{"compound": "Li8SiGeO8", "space_group": "Amm2, no. 38", "method": "rigid-ion Morse (force field)", "Voigt–Reuss–Hill shear modulus [GPa]": 42.58, "Hill-averaged Young's modulus [GPa]": 113.7, "Γ-point frequency of the computational cell's topmost phonon branch [cm^-1]": 896.3, "enthalpy of mixing ΔH_mix from the Cmcm end members Li4GeO4 and Li4SiO4 [meV per atom]": 1.786, "Poisson's ratio (Hill)": 0.335, "longitudinal sound speed in the polycrystalline material [km s⁻¹]": 7.891}
{"compound": "GdCl3 (gadolinium(III) chloride)", "space_group": "P63/m, no. 176", "system": "(0001) facet, 8.1 Å film", "method": "DFT (PBE)", "VBM depth below vacuum [eV]": 7.18}
{"compound": "Al2O3 (aluminium oxide)", "space_group": "R-3, no. 148", "system": "(11-20) facet, 9.6 Å film", "method": "BLYP+D3(BJ)", "computed smallest direct gap [eV]": 3.840, "experimental value": "bulk Al2O3 (sapphire, R-3c): band gap = 9.0 eV (300 K)"}
{"compound": "(0001)-oriented α-quartz silicon dioxide surface", "system": "9.1 Å film", "method": "WC", "remark": "doubtful: it includes the strain energy of another functional's geometry", "specific surface energy [J/m2]": 2.41, "experimental value": "SiO2 (quartz, P3121): mean surface energy = 0.78 J/m² (powder)"}
{"compound": "(11-20)-oriented Ti3WC4 surface", "space_group": "R-3m, no. 166", "system": "4.6 Å film", "method": "DFT (PBE)", "workfunction [eV]": 4.12}
{"compound": "(11-20)-oriented AlGaAs2 surface", "space_group": "P3m1, no. 156", "system": "10.0 Å film", "method": "PBE+D3", "VBM depth below vacuum [eV]": 5.20}
{"compound": "AlGa4InN6", "space_group": "P3, no. 143", "method": "DFT (PBEsol)", "CBM effective mass [m_0]": 0.17}
{"compound": "In2B2AlSb5", "space_group": "C2221, no. 20", "method": "PET-OMat-S (machine-learned potential)", "heat of formation [eV/atom]": 0.25}
{"compound": "Ti4CaSrBa2O12", "space_group": "Imm2, no. 44", "method": "MACE-MPA-0 (machine-learned potential)", "atomic volume [Å³/atom]": 12.8}
{"compound": "ScSbSe2Te", "space_group": "R3m", "method": "MACE-MPA-0+D3(BJ) (machine-learned potential)", "compression modulus [GPa]": 40}
{"compound": "Na2LiS3", "space_group": "Amm2", "method": "DFT (PBE)", "remark": "doubtful: it includes the strain energy of another functional's geometry", "enthalpy of mixing ΔH_mix from the P-62m end members NaS and LiS [meV per atom]": 37.61}
{"compound": "Ga2In4P3As3", "space_group": "Cm, no. 8", "method": "PET-OMat-S (machine-learned potential)", "compression modulus [GPa]": 56}
{"compound": "Li4Zn4As3P", "space_group": "P-43m", "method": "PET-OMat-S (machine-learned potential)", "shear sound speed (polycrystalline) [km s⁻¹]": 3.371, "elastic Debye temperature θD [K]": 428.8}
{"compound": "TiHf3Se8", "system": "2D slab", "method": "DFT (PBEsol)", "unit-cell edge length a [Å]": 3.657, "unit cell dimension b [Å]": 12.65, "out-of-plane distance between the outermost atoms [Å]": 3.208}
{"compound": "(0001)-oriented C40 tantalum disilicide surface", "space_group": "P6222, no. 180", "system": "11.0 Å film", "method": "PET-OMAD-S (machine-learned potential)", "specific surface energy [J/m2]": 2.26}
{"compound": "ZrTiC2", "space_group": "R-3m", "method": "DFT (PBE)", "D(E) averaged from about 0.4 eV below to about 0.4 eV above EF [states/eV per atom]": 0.170}
{"compound": "(11-20)-oriented NbTaC2 surface", "space_group": "P-6m2, no. 187", "system": "4.6 Å film", "method": "DFT (PBEsol)", "workfunction [eV]": 3.59}
{"compound": "MnWO4", "space_group": "P2/c", "system": "(001) surface, 10.0 Å film", "method": "DFT (PBEsol)", "VBM depth below vacuum [eV]": 5.32}
{"compound": "(11-20)-oriented NbTiN2 surface", "space_group": "P-6m2, no. 187", "system": "8.9 Å film", "method": "MACE-MPA-0 (machine-learned potential)", "specific surface energy [J/m2]": 2.31}
{"compound": "Cu2O (dicopper oxide)", "space_group": "Pn-3m, no. 224", "method": "DFT (PBE)", "remark": "doubtful", "heat of formation [eV/atom]": -0.37, "experimental value": "formation enthalpy = -41 kcal/mol"}
{"compound": "Al3NPAs", "space_group": "P3m1, no. 156", "system": "substitutional silicon impurity at the phosphorus site (SiP), 1 in 4", "method": "DFT (PBEsol)", "substitution energy E_sub [eV]": 2.31}
{"compound": "(010)-oriented Nb2AsP surface", "space_group": "Imm2, no. 44", "system": "3.4 Å film", "method": "DFT (PBE)", "nearest-neighbor distance averaged over all atoms [Å]": 2.450, "extent of the slab's atomic coordinates along the surface normal [Å]": 4.822, "smallest interatomic separation [Å]": 2.411}
{"compound": "ScGaMgO4", "space_group": "R3m", "system": "(11-20) surface, 5.0 Å film", "method": "DFT (PBEsol)", "VBM depth below vacuum [eV]": 5.57}
{"compound": "(001)-oriented orthorhombic AgCsCl2 surface", "system": "8.7 Å film", "method": "PBE+D4", "computed band gap Eg [eV]": 2.71, "experimental value": "AgCsCl2 (Cmcm): optical gap = 4.38 eV (powder, indirect, microcrystals grown with NaCl additive (Na/Ag = 0.5), Tauc plot)"}
{"compound": "Al4P3As", "space_group": "Amm2", "method": "revTPSS", "atomic volume [Å³/atom]": 21.2}
{"compound": "Cd5PbS5Te", "space_group": "Cm, no. 8", "method": "DFT (PBEsol)", "CBM effective mass [m_0]": 0.38}
{"compound": "Sn2NbS4Se2", "space_group": "P3m1, no. 156", "system": "neutral interstitial tin (Sn_{i}), 36-atom cell, from the pure elements", "method": "PBE+D3(BJ)", "formation enthalpy [eV]": 0.83}
{"compound": "Ta2SeS3", "system": "2D slab", "method": "DFT (PBEsol)", "heat of formation [eV/atom]": -1.03}
{"compound": "ZrHfSe4", "space_group": "C2/m, no. 12", "method": "PBE0@PBE", "remark": "doubtful: the step to a band edge, which was taken from another method's bands, may not hold here", "computed band gap Eg [eV]": 1.51}
{"compound": "ZnS (zinc(II) sulfide)", "space_group": "P42/mnm, no. 136", "method": "DFT (PBEsol)", "heat of formation [eV/atom]": -0.76, "experimental value": "ZnS (sphalerite, F-43m): formation enthalpy = -206 kJ/mol (298 K)"}
{"compound": "TiSnSe", "space_group": "P3m1", "system": "(11-20) surface, 8.4 Å film", "method": "MACE-MPA-0 (machine-learned potential)", "specific surface energy [J/m2]": 0.53}
{"compound": "Ba2SnTiO6", "space_group": "P4/mmm", "method": "HSEsol", "remark": "doubtful: the step to a band edge, which was taken from another method's bands, may not hold here", "computed band gap Eg [eV]": 3.93}